PBEsol run on LaTaN2O (Fmm2) (remark: without LO-TO splitting) finished: highest optical phonon frequency at Γ = 903 cm^-1